- Ca<sub>2</sub>AgBiS<sub>4</sub> (Fmm2): r2SCAN E_above_hull 13 meV atom⁻¹, cohesive energy 4.02 eV per atom, density 4.73 g/cm³, ΔE<sub>f</sub> with SOC -1.338 eV per atom
- Sr2ZnWO6 (Fm-3m): r2SCAN highest-frequency O NQR line 0.365 MHz